Calculated properties

We ran r²SCAN on ordered Mg₀.₂Zn₀.₈O [Cmc2₁] and found that its energy separation to the next conduction band at the CBM is 3.70 eV, its minimum splitting between the top two valence bands near the VBM is 0.00 eV, its hole effective mass in the lightest direction is 1.51 m_0, its maximum eigenvalue of the hole effective-mass tensor is 6.00 m_0, its absolute VBM offset between spin channels is 0.00 eV and its splitting between the top two valence bands at the VBM is 0.04 eV. We ran HSE06 on TlPbZrTaO₆ [Aem2] and found that its computed VBM–CBM gap is 3.2 eV. We ran HSE06 on Cs₃InSb₂ [Ibam] and found that its computed VBM–CBM gap is 1.2 eV. We ran r²SCAN on Lu3TaNb2O12 [C2/c] and found that its net magnetic moment μ is 0.0 μB/atom.